Calculated properties

| crystal | symmetry | functional | remark | formation energy from the elements [eV/atom] |
|---|---|---|---|---|
| FeLaBa<sub>2</sub>O<sub>6</sub> | No. 225 | WC | not the ground state | -2.62 |
| Ag2CdSiS3Se | Cm | r²SCAN | - | -0.54 |
| VTi | No. 129 | TM | - | 0.05 |
| Zn<sub>2</sub>Mg<sub>3</sub> | No. 71 | HSE | doubtful: it includes the strain energy of another functional's geometry | -0.04 |